[r2SCAN ΔSCF on r2SCAN+rVV10 geometries] clean Ir(111), surface Ir atom (bonded to 9 Ir, and to C of the adsorbate; 0.1 Å above the adsorbate-free surface's top heavy atom; one of 2 alike) beside intact adsorbed CoCp2, adsorbed at a surface density of 0.98 × 10¹⁴ per cm² (remark: its lab check passed, but had no case like this; partly dissociated, with a bond stretched by over 18%; may be in another magnetic state): core-level Ir 4f7/2 binding energy (from the Fermi level, calibrated to one measured line) = 60.43 eV, core-level Ir 4f7/2 binding-energy shift (relative to the substrate's own line) = -0.38 eV, initial-state part of the Ir 4f7/2 shift (relative to the substrate's own line) = -0.48 eV, final-state (screening) part of the Ir 4f7/2 shift (relative to the substrate's own line) = 0.10 eV